Computed values

formula & space group & theory & result \\
\hline
CsTlPdF$_6$ & F$\bar{4}$3m, No. 216 & DD-r2SCANH with spin-orbit coupling & offset of the lowest direct gap above the band gap computed with DD-r²SCANH 0.01 eV \\
Cs$_2$CrF$_4$ & Cmce, No. 64 & r2SCAN+U & exchange splitting of the conduction band minimum 0.09 eV \\
KCuF$_4$ & I4/mcm, No. 140 & r2SCAN & crystallographic density D$_x$ 3.23 g/cm^3; E$_{compound}$ − E$_{competing}$ phases 34 meV/atom; cohesive energy per atom 3.53 eV atom⁻¹ \\
CdZn$_2$F$_6$ & R$\bar{3}$, No. 148 & HSE06 & calculated direct band gap 6.07 eV \\
O$_2$H$_4$SeBr$_2$ & P1, No. 1 & r2SCAN+rVV10 & formation enthalpy -0.69 eV atom⁻¹ \\
SrZnAl2Si & I4mm & r2SCAN & magnetization M 0.00 μB/atom \\
NiIr & P6$_3$/mmc, No. 194 & r2SCAN & calculated band gap 0.00 eV \\
AuSn$_2$As$_2$ & R$\bar{3}$m, No. 166 & r2SCAN & formation enthalpy 0.10 eV atom⁻¹ \\
CsSbAs$_2$O$_6$ & P$\bar{3}$m1, No. 164 & r2SCAN+rVV10 & crystallographic density D$_x$ 4.14 g/cm^3; E$_{compound}$ − E$_{competing}$ phases 44 meV/atom; cohesive energy per atom 4.21 eV atom⁻¹ \\
LaNi$_4$Mn$_3$O$_{12}$ & Im$\bar{3}$, No. 204 & r2SCAN & V/N 9.7 Å3/atom \\
calcium hexafluoroplumbate(IV) & R$\bar{3}$, No. 148 & HSE06 & calculated direct band gap 5.86 eV \\
Sc$_4$CuAg$_3$ & Im$\bar{3}$m, No. 229 & PBE & magnetization M 0.00 μB/atom \\
FeAlO3 & R3c & r2SCAN & crystallographic density D$_x$ 4.72 g/cm^3; E$_{compound}$ − E$_{competing}$ phases 39 meV/atom; cohesive energy per atom 5.82 eV atom⁻¹ \\
Si$_2$O$_3$ClF & P3, No. 143 & HSE06 & calculated band gap 7.40 eV \\
double perovskite NaBa$_2$IO$_6$ & - & PBEsol, quasi-harmonic to first order & average linear thermal expansion coefficient at 300 K (PBEsol) 21.2 ×10⁻⁶ K⁻¹; mode-averaged Grüneisen parameter at 300 K calculated with the PBEsol functional 2.26; α$_V$ B$_T$ (300 K, PBEsol) 5.24 MPa/K \\
MoCoB$_3$ & Cmcm, No. 63 & r2SCAN & V/N 8.3 Å3/atom \\
LaRhGe$_3$ & I4mm, No. 107 & r2SCAN & formation enthalpy -0.80 eV atom⁻¹ \\
CsRb$_2$KS$_4$ & P31m, No. 157 & G0W0@HSE06 & lowest direct HSE06+G0W0 bandgap 4.27 eV; difference between the lowest direct and fundamental band gaps (E$_{dir}$ − E$_g$) from G₀W₀ on top of HSE06 0.00 eV \\
RuAl2 & P6422 & PBE & V/N 14.1 Å3/atom \\
TlAlS$_2$ & I4/mcm, No. 140 & HSE06 & calculated band gap 1.23 eV \\
Cu$_3$NbPdS$_4$ & I222, No. 23 & r2SCAN+rVV10 & V/N 17.7 Å3/atom \\
lithium iron dioxide & Pnnm, No. 58 & PBE, unrelaxed & average altermagnetic spin-splitting energy at the PBE level 0.182 eV; maximum altermagnetic spin splitting (PBE) 0.82 eV; degree of spin polarisation of a current flowing in the optimum direction at the PBE level 43 %; maximum local magnetic moment (PBE) 3.44 Bohr magnetons \\
RaGa2Cl8 & P422 & optB86b-vdW & V/N 32.7 Å3/atom \\
CsSbO$_2$ & C2/c, No. 15 & r2SCAN+rVV10 & crystallographic density D$_x$ 5.16 g/cm^3; cohesive energy per atom 4.00 eV atom⁻¹ \\